When a neutral Cu-on-Au antisite defect (Cu_{Au}) (next to 2 Au and 10 Cu) in triclinic Cu₇Au₃ [P1̄] (supercell of 30 atoms) is calculated with r2SCAN, the mean density of states in a window of roughly ±0.4 eV centred on EF is 0.281 states/eV per atom.
We ran r2SCAN on a neutral Se vacancy (4-fold site) in Np2Se5 [P42/nmc] (28-atom cell) and found that its mean density of states in a window of roughly ±0.4 eV centred on EF is 0.648 states/eV per atom, its spin polarization near the Fermi level is 80.28 % and its largest atomic spin magnetic moment is 3.667 Bohr magnetons.
When Fe-site Mn (Mn_{Fe}) in tetragonal FeLaCN [P4/nmm] (1/8 substitution) is calculated with PBEsol, the mean density of states in a window of roughly ±0.4 eV centred on EF is 0.421 states/eV per atom, the spin polarization near the Fermi level is -15.57 %, the total spin moment ms of the cell is 2.27 Bohr magnetons and the largest atomic spin magnetic moment is 0.872 Bohr magnetons.
We ran HSE06 on trigonal SnAuSb [P3m1] and found that its mean density of states in a window of roughly ±0.4 eV centred on EF is 0.405 states/eV per atom.
We ran PBEsol on FeCu4S4 [I-42m] and found that its mean density of states in a window of roughly ±0.4 eV centred on EF is 0.404 states/eV per atom, its spin polarization near the Fermi level is 39.98 % and its largest atomic spin magnetic moment is 2.899 Bohr magnetons.
When Si-site Li (Li_{Si}) in Cr3Si-type Mo₃Si (1/8 substitution) is calculated with HSE12, the mean density of states in a window of roughly ±0.4 eV centred on EF is 0.346 states/eV per atom.
When cubic PtFe₄Hf [F4̄3m] is calculated with r2SCAN, the mean density of states in a window of roughly ±0.4 eV centred on EF is 0.699 states/eV per atom, the spin polarization near the Fermi level is -52.27 % and the largest atomic spin magnetic moment is 2.567 Bohr magnetons.
When a neutral native Te interstitial (Teᵢ) in tetragonal Zn₂La₅Te [I4/mcm] (supercell of 32 atoms) is calculated with TM, the mean density of states in a window of roughly ±0.4 eV centred on EF is 1.037 states/eV per atom.